[HSE06] monoclinic cesium iron oxide (Cs5FeO4) [P21/c]: sizes of the largest moments within atomic spheres (Fe) = 3.74 μB, sizes of the largest moments within atomic spheres (O) = 0.19 μB